With RPBE//rev-vdW-DF2, we obtain for the platinum (111) surface with adsorbed CHC (supercell area of 1.29 nm²) (remark: the surface itself rearranges; at best metastable in rev-vdW-DF2; may be far too high, as forms that rebuild the surface were set aside) a mean formation energy per adsorbate (7.0 per nm², against CH4(g) and H2(g)) of 4.12 eV and a mean formation energy per adsorbate (7.8 per nm², against CH4(g) and H2(g)) of 4.43 eV.